Q: What does r2SCAN+rVV10 give for B2SO6 [Cc]?
A: The cell volume per atom is 11 Å3/atom.